First-principles data

According to DD-PBE0 on r2SCAN geometries, an extra Ru atom in amorphous MgSiO3 (charge 0, mean over cells) (remark: not checked against measurements; a learned potential made the glass; a lower path may be missing) has a barrier to migrate 10 Å from its lowest site of 2.07 eV. According to r2SCAN+rVV10, a pseudomorphic Pt overlayer on Fe(100) (θ = 1 ML) has a work function of 5.02 eV, a shortest distance from the first layer to substrate Fe of 2.54 Å, a Bader charge per atom of the first layer of -0.54 e, a magnitude of the top layer's Hirshfeld spin moment per atom of 0.59 μB and a top layer's d-band centre relative to the Fermi level of -2.80 eV. According to transition-state theory on HSE06-D3(BJ)//r2SCAN+rVV10, the reaction N-H* + Si3H8 → N-SiH2(SiH3)* + SiH4 on amorphous Si₂N₂O with surface coverages of 1.7 nm⁻² for NH₂, 3.4 nm⁻² for OH and 3.4 nm⁻² for NH (surface cell area 1.18 nm², p = 10 Pa) (remark: r2SCAN+rVV10 missed its lab check on sticking probabilities; its edge-sharing tetrahedra may be unusually reactive; one patch of a glass that a learned potential made; the slab has a lower form; with estimated vibrations) has a log10 of the net rate per site in s⁻¹, ignoring competing reactions (150 °C) of -13.1, a log10 of the net rate per site in s⁻¹, ignoring competing reactions (250 °C) of -10.8, a log10 of the net rate per site in s⁻¹, ignoring competing reactions (350 °C) of -9.2 and a log10 of the net rate per site in s⁻¹, ignoring competing reactions (450 °C) of -8.1. According to transition-state theory on PBEsol with r2SCAN+rVV10's prefactor, a single Ru adatom on 1 ML pseudomorphic Pd/Cu(100) (remark: not checked against measurements; the adatom is metastable, as it's lower once it enters or rearranges the surface; the adatom is partly embedded, or the surface buckles under it; probably depends on the cell's size; the added element's arrangement is assumed) has a rate per path of hopping in the easiest direction (25 °C) of 14 s⁻¹, a rate per path of hopping in the easiest direction (100 °C) of 2700 s⁻¹, a rate per path of hopping in the easiest direction (250 °C) of 1.1e+06 s⁻¹ and a rate per path of hopping in the easiest direction (400 °C) of 3.1e+07 s⁻¹. According to HSE06-D3//r2SCAN+rVV10, Al(NMe2)3 adsorbed on amorphous Al2O3 with 7.2 OH per nm² (molecularly adsorbed at 0.90 per nm²) (remark: not checked against measurements; one small patch, and a learned potential made the glass; counts from the monomer, though the vapour can be largely dimers; the surface is metastable, as it has a lower form; at best metastable, as a reacted form is lower in r2SCAN+rVV10; a bond of the surface opens) has an adsorption energy (negative if bound) of -2.45 eV. According to scalar-relativistic Hartree-Fock, an isolated pair of neutral Ta atoms (lowest electronic state found, relative to the separate atoms) (remark: not checked against measurements) has an interaction energy (0.4 Å apart) of 10111.7 eV, an interaction energy (0.45 Å apart) of 7052.7 eV, an interaction energy (0.5 Å apart) of 4959.2 eV, an interaction energy (0.6 Å apart) of 2517.2 eV, an interaction energy (0.7 Å apart) of 1344.8 eV and an interaction energy (0.8 Å apart) of 757.4 eV. At the LAK ΔSCF on r2SCAN geometries level, a Ga atom (with a share of the trapped electrons; neighbours O at 1.85, 1.85, 1.89 and 1.91 Å; nearest metal In at 2.95 Å; 2.2 Å from the defect) at an O vacancy (charge 0; the missing O was bonded to 3 In and 1 Ga; nearest metals In at 2.1 Å, In at 2.1 Å, Ga at 2.2 Å, In at 2.4 Å and In at 2.6 Å) in a-InGaZnO (In:Ga:Zn = 3:1:1) (remark: not checked against measurements; a learned potential made the glass; it may ionize in a larger cell) shows a core-level Ga 2p binding-energy shift (relative to its element's mean in the defect-free film) of 0.42 eV. According to harmonic transition-state theory on r2SCAN+rVV10//rev-vdW-DF2, the loss of one H atom from adsorbed BH₂Cl to the Mo(321) surface, leaving BHCl* and H* (remark: the same calculation in rev-vdW-DF2 missed its lab check on barriers; further bonds break past the saddle) has a log10 of the forward rate constant in s⁻¹ (200 °C) of 12.7, a log10 of the forward rate constant in s⁻¹ (300 °C) of 12.8, a log10 of the forward rate constant in s⁻¹ (400 °C) of 13.0, a log10 of the backward rate constant in s⁻¹ (300 °C, per site at unit coverages) of 8.3 and a log10 of the reaction probability per collision from the gas (300 °C) of 0.0. According to CCSD(T)//ωB97X-D3(BJ), the gas-phase ion-pair formation e⁻ + i-C4H10 → iBu⁺ (rearranged) + H⁻ + e⁻ (parent molecule: isobutane) (remark: not checked against measurements) has a thermochemical threshold energy at 0 K of 10.18 eV. According to rev-vdW-DF2//r2SCAN+rVV10, the reaction [I]* + Hf(NMe2)4 → NMe2* + [I]Hf(NMe2)3 (Hf(NMe2)4 = tetrakis(dimethylamido)hafnium) at a full inhibitor layer of iodoethane (bound by EtI → C2H4* + I* + ½ H2; 2.7 per nm²) on clean tungsten (110) surface (A = 1.48 nm² per cell) (remark: not checked against measurements) has a reaction energy (from the separated reactants to the adsorbed products) of -0.04 eV. At the r2SCAN level, an adsorbed Ta atom on Si-terminated Ta₂Si(211) (CuAl₂ type) (ideal truncation of the bulk crystal) (remark: not checked against measurements; its lowest form is Ta on Si's site plus Si adatom; may include the magnetism of the slab's underside; another, rearranged cut of this plane is lower; this ideal face wouldn't be stable in equilibrium) shows an effective formation energy (against the bulk, stoichiometric crystal at 300 °C) of 1.00 eV. At the transition-state theory on optB88-vdW//r2SCAN+rVV10 level, the reaction aniline → NHPh* + H* (by N-H scission) on disordered RuO₂/Ru(0001) with 3.8 OH nm⁻², a stand-in for ruthenium's native oxide (surface cell area 1.57 nm², p = 10 Pa) (remark: r2SCAN+rVV10 missed its lab check on sticking probabilities; its electronic state is in doubt; one patch of a glass that a learned potential made; with estimated vibrations) shows a log10 of the rate constant of the reaction from the adsorbed state in s⁻¹ (250 °C) of 2.0.